the product complex of the gas-phase ligand exchange BH(CH3)2 + BH3 → BH2CH3 + BH2CH3 (2S+1 = 1) was studied in ωB97M-V//ωB97X-D3(BJ) (remark: not checked against measurements), where its 298 K enthalpy referenced to the isolated reactants equals -131.8 kJ mol⁻¹.

the reactant complex of the gas-phase insertion SnCl2 + SiHCl → Sn(SiHCl2)Cl (singlet) was studied in PW6B95-D3(BJ)//ωB97X-D3(BJ) (remark: not checked against measurements), where its 298 K enthalpy referenced to the isolated reactants equals -120.9 kJ mol⁻¹.

the product complex of the gas-phase protolysis RuCp2 + CH3CH2OH → Ru(CH3CH2O)Cp + CpH (singlet) was studied in ωB97M-V//ωB97X-D3(BJ) (remark: not checked against measurements), where its 298 K enthalpy referenced to the isolated reactants equals 149.3 kJ mol⁻¹.

Within r2SCAN-D4//ωB97X-D3(BJ), the reactant complex of the gas-phase protolysis Ir(cod)Cp + HCOOH → Ir(HCOO)(cod) + CpH (singlet; cod: 1,5-cyclooctadiene) (remark: not checked against measurements) is found to have a 298 K enthalpy referenced to the isolated reactants of -36.7 kJ mol⁻¹.